Simulation summary

Crystal, System, Theory, Remark, 0 K thermochemical limit for the reaction [eV]
gas-phase dissociative ionization e⁻ + Cu(OH)(iPr-amd) → Cu(OH)⁺ + iPr-amd + 2 e⁻, "iPr-amd: N,N'-diisopropylacetamidinato", PBE0-D3(BJ)//ωB97X-D3(BJ), not checked against measurements, 12.03
the gas-phase ion-pair formation e⁻ + Co(iPr-amd)2 → Co(iPr-amd)⁺ + iPr-amd⁻ + e⁻, "iPr-amd: N,N'-diisopropylacetamidinato", r²SCAN-D4//ωB97X-D3(BJ), not checked against measurements, 8.05
gas-phase dissociative ionization e⁻ + ZnHPh → ZnH + Ph⁺ + 2 e⁻, -, CCSD(T)//ωB97X-D3(BJ), not checked against measurements, 12.00
gas-phase ion-pair formation e⁻ + PMe2(NiPr2) → PMe(NiPr2)⁺ + CH3⁻ + e⁻, -, PBE0-D3(BJ)//ωB97X-D3(BJ), not checked against measurements, 8.96
gas-phase dissociative ionization e⁻ + BCpMe2 → BMe2 + Cp⁺ + 2 e⁻, -, B2GP-PLYP-D3(BJ)//ωB97X-D3(BJ), not checked against measurements, 11.83
gas-phase ion-pair formation e⁻ + Mg(EtCp)(OH) → Mg(OH)⁺ + EtCp⁻ + e⁻, -, PBE0-D3(BJ)//ωB97X-D3(BJ), not checked against measurements, 9.24
gas-phase dissociative ionization e⁻ + Se(OH)(OtBu) → Se(OH) + OtBu⁺ (rearranged) + 2 e⁻, -, ωB97M-V//ωB97X-D3(BJ), not checked against measurements, 8.30
gas-phase dissociative ionization e⁻ + CoF(iPr-amd) → CoF + iPr-amd⁺ (rearranged) + 2 e⁻, "iPr-amd: N,N'-diisopropylacetamidinato", ωB97M-V//ωB97X-D3(BJ), not checked against measurements; a ground state's spin is unsure; spin-contaminated, 9.54